First-principles data

formula  space group  case  method  remark  formation energy [eV per atom]
InTaNi2  P4/mmm, No. 123  -  PET-OMat-S (machine-learned potential)  -  -0.2
YPd2Al3  P6/mmm, No. 191  -  HSE  -  -1.0
NiAgAs  F-43m  -  WC  -  0.1
CaZn  Pm-3m, No. 221  -  LDA  -  -0.2
W3Ir2Ni  P4/mmm, No. 123  -  HSE  -  -0.1
Nb2V2Pt  Pm  Pm order with 52% unlike pairs  AM05  doubtful: it includes the strain energy of another functional's geometry  -0.2
FeCoSe3  Cmc21  -  GGA-PBEsol  -  -0.4
C3H5I5NNb  Pna21  -  r2SCAN+rVV10  -  -0.4
AuIn4  I4_1/a, No. 88  -  WC  doubtful: it includes the strain energy of another functional's geometry  -0.1
Pt2Cu  Fd-3m, No. 227  -  GGA-PBEsol  -  0.3
Bi2Sb4SeTe8  P3m1, No. 156  -  r2SCAN+D4  doubtful: it includes the strain energy of another functional's geometry  -0.2
AuAs3O6  P2/m, No. 10  -  r²SCAN  -  -0.7
BaSrPb4O6  Amm2  -  HSE  -  -1.6
Cu2Sn3ZnO6  P4mm, No. 99  -  rVV10  -  -1.1
TaCu3  P-6m2, No. 187  -  TM  -  0.2
Sc5PtAu4  P4/mmm, No. 123  -  r²SCAN  -  -1.0
NaAlS2  R-3m, No. 166  -  r²SCAN  -  -1.1
Zr6N  P-31m, No. 162  -  GGA-PBEsol  -  -0.6
In2Au4SbBi  Fmmm, No. 69  -  LDA  doubtful: it includes the strain energy of another functional's geometry  -0.1
TaW5Mo4  P4/mmm, No. 123  -  LDA  doubtful: it includes the strain energy of another functional's geometry  0.0
Y2ZrN3  P-3m1, No. 164  -  mBEEF  -  -1.9
NiAg8  I4/mmm, No. 139  -  vdW-DF-cx  doubtful: it includes the strain energy of another functional's geometry  0.1
Na2H4ScO4Cl  P4/nmm, No. 129  -  MACE-MPA-0+D3(BJ) (machine-learned potential)  -  -1.9
UCo2Ni2In  C222_1, No. 20  -  GGA-PBEsol  -  -0.2